Calculated properties

Crystal & Space group & System & Method & Remark & Calculated minimum vertical band gap [eV] \\
\hline
GaAlPBi & P3m1 & on the lattice of GaAlPSb & HISS+SOC & doubtful: the gap is so narrow that the bands may be crossed or inverted & 0.151 \\
In$_3$AlP$_3$Sb & Pmm2 & - & r2SCAN50 & - & 3.460 \\